Simulation summary

* ScMg2Ir2 (I4/mmm), (001) surface, sites: 2: the study of adsorption in the RPA (on RPBE's orbitals and structures) E_top − E_other for CO (RPA, most favorable other site) 0.05 eV
* AlAu₅Ca (I-4m2), (110) face: the study of adsorption in the RPA (on RPBE's orbitals and structures) E_top − E_other for CO (RPA, most favorable other site) -0.38 eV
* Al₂Ni₃Si₃ (R3m), (0001) face: the study of adsorption in the RPA (on RPBE's orbitals and structures) E_top − E_other for CO (RPA, most favorable other site) -0.16 eV
* Au₂Nb₂C (P-3m1), (0001) face, sites: 2: the study of adsorption in the RPA (on RPBE's orbitals and structures) E_top − E_other for CO (RPA, most favorable other site) -0.39 eV
* InNi₃GeS₂ (R-3m), (0001) face, sites: 2: the study of adsorption in the RPA (on RPBE's orbitals and structures) E_top − E_other for CO (RPA, most favorable other site) -0.01 eV
* Ir2ZrAl (P4/mmm), (111) surface, sites: 2: the study of adsorption in the RPA (on RPBE's orbitals and structures) E_top − E_other for CO (RPA, most favorable other site) -0.28 eV
* Pd₂V₄C₃ (P-3m1), (0001) face, sites: 2: the study of adsorption in the RPA (on RPBE's orbitals and structures) E_top − E_other for CO (RPA, most favorable other site) -0.12 eV
* Y4Ni3Ge (Pmm2), (001) surface: the study of adsorption in the RPA (on RPBE's orbitals and structures) E_top − E_other for CO (RPA, most favorable other site) 0.29 eV
* GaPt₂Ge₂ (P6₃/mmc), (0001) face, sites: 2: the study of adsorption in the RPA (on RPBE's orbitals and structures) E_top − E_other for CO (RPA, most favorable other site) 0.35 eV
* Tb2PtSn (P21/m), (010) surface: the study of adsorption in the RPA (on RPBE's orbitals and structures) E_top − E_other for CO (RPA, most favorable other site) 0.57 eV
* PdBa₂GeSi₂ (Pmm2), (111) face: the study of adsorption in the RPA (on RPBE's orbitals and structures) E_top − E_other for CO (RPA, most favorable other site) 0.04 eV
* ZnCuPt₂ (P4/mmm), (111) face, sites: 2: the study of adsorption in the RPA (on RPBE's orbitals and structures) E_top − E_other for CO (RPA, most favorable other site) -0.03 eV
* SnIn₂Ni₂ (P3m1), (11-20) face, sites: 2: the study of adsorption in the RPA (on RPBE's orbitals and structures) E_top − E_other for CO (RPA, most favorable other site) -0.40 eV
* Au₂Ta₂C (P-3m1), (0001) face, sites: 2: the study of adsorption in the RPA (on RPBE's orbitals and structures) E_top − E_other for CO (RPA, most favorable other site) -0.38 eV
* ZrGe₂ (zirconium digermanide) (Cmcm), (131) face: the study of adsorption in the RPA (on RPBE's orbitals and structures) E_top − E_other for CO (RPA, most favorable other site) -0.20 eV
* ReOsPt2Ag2 (P2/m), (001) surface, sites: 2: the study of adsorption in the RPA (on RPBE's orbitals and structures) E_top − E_other for CO (RPA, most favorable other site) -0.04 eV